Computed values

Ca2Rh3AlSi4 (space group P-4m2), neutral Rh antisite on the Ca site, 30 atoms per supercell / DFT (r2SCAN) / average DOS within approximately ±0.4 eV of the Fermi level: 0.438 states/eV per atom
Hf2ZrSnSe8 (space group P3m1), S substituting for Se (site 2 of 8), 1 in 24 / rVV10 / substitution energy E_sub: -0.56 eV
Li2H6PtO6 (space group P-3), free-standing 2D crystal, 2L / r²SCAN+D3(BJ) (remark: doubtful: the cell isn't fully relaxed) / electron affinity χ: 1.53 eV
K2NaInI4 (space group P2/m), neutral K vacancy (site 1 of 2), 32-atom cell, from the pure elements / hybrid DFT (HSE06) / defect formation energy: 3.14 eV